[DFT (PBEsol)] ordered AlP0.25As0.75 (space group R3m), biaxial ε_∥ = +2%, (0001) plane: volume = 22.9 Å³ per atom
[PET-OMat-S (machine-learned potential)] ordered CdTe0.5Se0.5 (space group P-4m2): mean lattice thermal conductivity at 300 K = 4.614 W/(m K), lattice thermal conductivity across the c axis at 300 K = 4.706 W/(m K), lattice thermal conductivity along the c axis at 300 K = 4.431 W/(m K), mean lattice thermal conductivity at 300 K with a single isotope of each element = 4.676 W/(m K)
[r2SCAN meta-GGA] CsOsF6 (space group R-3m) (remark: doubtful): hole mass (harmonic mean over directions) = 8.613 m_e
[HSE12] CuMnAs (space group P4/nmm), biaxial ε_∥ = -1%, (001) plane (remark: not the ground state; doubtful: it relaxed to a cell whose proportions differ from the given one's by over 8%): calculated band gap = 0.00 eV
[r2SCAN meta-GGA] BaPdZnIn (space group R3m): lowest optical phonon at the zone centre (negative if imaginary) = 58.99 cm⁻¹
[LDA (VWN)] TiNi2 (space group Cmcm): density of states within about 0.4 eV of the Fermi level = 0.857 states/eV per atom
[DFT (PBEsol)] TiAlAg2 (space group Cmcm): density of states within about 0.4 eV of the Fermi level = 0.731 states/eV per atom, highest zone-centre vibration of the computed cell = 284.3 cm⁻¹
[DFT (PBEsol)] CaSiTeO6 (space group P312): bulk modulus = 123 GPa